Calculated properties

At the HSE06 level, a sheet of ITeY shows a calculated smallest direct gap of 3.219 eV.
According to PBEsol, ordered CdS0.5Se0.5 (R3m) has a calculated band gap of 0.60 eV.
At the MACE-MPA-0+D3(BJ) (machine-learned potential) level, ordered In0.5Al1.5O3 (Cm) shows a shear modulus (Hill average) of 47.98 GPa and a Young's modulus (Hill average) of 129.9 GPa.
At the PET-OMat-S (machine-learned potential) level, ordered Sn0.5Si0.5O2 (Pmn2_1) (+1% biaxial strain in the (001) plane) shows a volume of 10.3 Å³/atom.
According to PW91, GeMgO2 (P2_1/m) (on the lattice of SnMgO2) has a hole mass (harmonic mean over directions) of 1.109 m_e.
According to SevenNet-0 (machine-learned potential), F3HK4 (P4/mmm) has an energy of formation of -2.08 eV/atom.
According to r2SCAN, B2 ruthenium monosilicide (-1.5% biaxial strain in the (110) plane) has a density of states within about 0.2 eV of the Fermi level of 0.103 states/eV per atom, an energy relative to the unstrained cell of 8.057 meV/atom and a mean in-plane stress, positive in tension of -7.239 GPa.
According to PBEsol, lanthanum vanadium trioxide (R-3c) (+4.5% shear strain between [11-20] and [1-100]) (remark: doubtful: the cell may not be fully relaxed) has an energy relative to the unstrained cell of 5.674 meV/atom and a shear stress of 3.435 GPa.
According to PBE, ordered InSb0.25As0.75 (P3m1) (+0.8% biaxial strain in the (0001) plane) has a volume of 32.0 Å³/atom.
At the PW91 level, ZnIn2Se4 (I-4) (+1% biaxial strain in the (001) plane) shows a calculated band gap of 0.97 eV. As measured, unstrained ZnIn2Se4 (defect chalcopyrite, I-4) has a band gap of 1.82 eV (photoelectric).
At the PBE level, MoSe4Ta (P-6m2) (remark: doubtful: it includes the strain energy of another functional's geometry) shows an energy of formation of -0.72 eV/atom.
At the RPBE level, AgNi2Sn2 (P3m1) shows a volume of 18.0 Å³/atom.
At the PBEsol level, Cd2CuO4Zn (Amm2) shows an energy of formation of -0.95 eV/atom.
According to r2SCAN, Hf6CN5 (P-3m1) (+1% uniaxial strain along [1-100]) has a lattice constant a of 3.231 Å, a lattice constant c of 15.63 Å, a density of 13.63 g/cm³, a mean distance to the nearest neighbour of 2.257 Å, a shortest distance from Hf to its first shell of neighbours of 2.249 Å and a longest distance from Hf to its first shell of neighbours of 2.324 Å.
According to PET-OMat-S (machine-learned potential), ordered MnSe0.5Te0.5 (P-4m2) (remark: not the ground state) has a lowest optical phonon at the zone centre (negative if imaginary) of 52.95 cm⁻¹.
At the PBE level, CGe2PbSi2 (P3m1) shows a density of 6.150 g/cm³, a mean distance to the nearest neighbour of 2.300 Å, a lattice constant a of 3.252 Å, a lattice constant c of 12.40 Å and a mean distance from the Pb site to its 10 nearest neighbours of 3.261 Å.
At the PBEsol level, CoNi3Si4 (Pm) (+2% uniaxial strain along [010]) shows a volume of 11.7 Å³/atom.
At the PBEsol level, D022 niobium trialuminide (I4/mmm) shows a lattice constant a of 3.823 Å, a lattice constant c of 8.569 Å, a density of 4.609 g/cm³, a mean distance to the nearest neighbour of 2.703 Å, a shortest distance from Al to its first shell of neighbours of 2.703 Å and a longest distance from Al to its first shell of neighbours of 2.871 Å. As measured, it has a = 3.845, c = 8.601 Å (D0_22). As measured, NbAl3 (tetragonal, I4/mmm) has a density of 4.46 g/cm³ (theoretical density).
According to vdW-DF-cx, GePd3Si3Ti (Pm) has a density of states within about 0.2 eV of the Fermi level of 0.499 states/eV per atom.
According to WC, Al2BiLaO6 (R32) has a calculated smallest direct gap of 2.754 eV.
At the r2SCAN level, Ti4NbN5 (I4/m) (-1.5% biaxial strain in the (001) plane) shows a lattice constant a of 6.659 Å, a lattice constant c of 4.310 Å, a density of 6.157 g/cm³, a mean distance to the nearest neighbour of 2.084 Å, a shortest distance from Ti to its first shell of neighbours of 2.068 Å and a longest distance from Ti to its first shell of neighbours of 2.155 Å.
According to MS2, beta-lead difluoride has a calculated band gap of 4.36 eV. Measurements on it find a band gap of 5.0 eV (CaF2 type, approximate).
According to PW91, yttrium orthoniobate (P-4m2) (remark: doubtful) has a mean electron mass of 0.63 m_e.
At the PBEsol level, AlGaO3 (R3m) (+1.6% biaxial strain in the (11-20) plane) shows a strain normal to the (11-20) plane of -1.295 %.